Calculated properties

LaSc12Zr3N16 (lanthanum scandium zirconium nitride) (I4/mmm)
functional: r²SCAN
calculated band gap: 0.0 eV